| formula | symmetry | functional | result |
|---|---|---|---|
| MgMnP2O7 | No. 5 | r²SCAN+U | ρ_calc 3.47 g/cm3; E_compound − E_competing phases -4 meV atom⁻¹ |
| BaPtGaSn2 intermetallic | No. 107 | r2SCAN | ρ_calc 8.38 g/cm3; E_compound − E_competing phases -8 meV atom⁻¹; N(E_F) 0.30 per eV per atom |
| HfNbN | P4/nmm | PBEsol | ρ_calc 11.45 g/cm3; E_compound − E_competing phases 52 meV atom⁻¹; N(E_F) 0.47 per eV per atom |
| lutetium scandium oxide (LuScO3) | No. 185 | r2SCAN | ρ_calc 6.89 g/cm3; E_compound − E_competing phases 45 meV atom⁻¹; cohesive energy 7.19 eV atom⁻¹ |